According to DFT (r2SCAN), melt-quenched amorphous SnO₂–ZnO–ZrO₂ (56 mol% SnO₂, 38 mol% ZnO, 6 mol% ZrO₂) (remark: a learned potential made the glass) has a static relative permittivity of 16.1.

At the DFT (r2SCAN) level, melt-quenched amorphous As₄₁Se₂₂S₃₇ (at.%) (remark: a learned potential made the glass) shows a static relative permittivity of 9.66.

According to DFT (r2SCAN), melt-quenched amorphous SiO₂–P₂O₅–TiO₂ (73.9 mol% SiO₂, 8.7 mol% P₂O₅, 17.4 mol% TiO₂) (remark: a learned potential made the glass) has a static relative permittivity of 4.97.

According to DFT (r2SCAN), melt-quenched amorphous Si₀.₈₄B₀.₁₆O₀.₇₃N₀.₇₉ (remark: a learned potential made the glass) has a static relative permittivity of 5.95.

At the DFT (r2SCAN) level, melt-quenched amorphous ZrO₂–HfO₂–Y₂O₃ (57.1 mol% ZrO₂, 28.6 mol% HfO₂, 14.3 mol% Y₂O₃) (remark: a learned potential made the glass) shows a static relative permittivity of 22.0.

According to DFT (r2SCAN), melt-quenched amorphous SiO₂–Al₂O₃–SrO (53.4 mol% SiO₂, 24.2 mol% Al₂O₃, 22.4 mol% SrO) (remark: a learned potential made the glass) has a static relative permittivity of 6.75.

According to DFT (r2SCAN), melt-quenched amorphous HfO₂–Al₂O₃–Y₂O₃ (67.5 mol% HfO₂, 20.5 mol% Al₂O₃, 11.9 mol% Y₂O₃) (remark: a learned potential made the glass) has a static relative permittivity of 16.1.

At the DFT (r2SCAN) level, amorphous Si71P29 oxide (remark: a learned potential made the glass) shows a static relative permittivity of 4.25.

At the DFT (r2SCAN) level, amorphous Sn70Zn25In5 oxide (remark: a learned potential made the glass) shows a static relative permittivity of 15.6.

According to DFT (r2SCAN), melt-quenched amorphous Hf₀.₅₇La₀.₄₃O₀.₉₁N₀.₅₈ (remark: a learned potential made the glass) has a static relative permittivity of 23.9.

At the DFT (r2SCAN) level, melt-quenched amorphous SnO₂-Ga₂O₃-In₂O₃ (molar ratio 50.7:24.6:24.6) (remark: a learned potential made the glass) shows a static relative permittivity of 14.7.

According to DFT (r2SCAN), melt-quenched amorphous In₂O₃-ZnO-Ga₂O₃ (molar ratio 28.4:50.7:20.9) (remark: a learned potential made the glass) has a static relative permittivity of 13.8.

At the DFT (r2SCAN) level, melt-quenched amorphous Hf₀.₆₃Zr₀.₁₆Sc₀.₁₄Y₀.₀₇O₁.₅₅N₀.₂₃ (remark: a learned potential made the glass) shows a static relative permittivity of 20.6.

At the DFT (r2SCAN) level, melt-quenched amorphous In₂O₃–GeO₂–SiO₂–SnO₂ (28.2 mol% In₂O₃, 30.8 mol% GeO₂, 24.4 mol% SiO₂, 16.7 mol% SnO₂) (remark: a learned potential made the glass) shows a static relative permittivity of 12.6.

According to DFT (r2SCAN), melt-quenched amorphous Si₀.₈₁Al₀.₁B₀.₀₉O₀.₃₅N₁.₀₄ (remark: a learned potential made the glass) has a static relative permittivity of 7.51.

At the DFT (r2SCAN) level, melt-quenched amorphous ZnO–SnO₂–Ga₂O₃ (70.5 mol% ZnO, 25.9 mol% SnO₂, 3.6 mol% Ga₂O₃) (remark: a learned potential made the glass) shows a static relative permittivity of 13.3.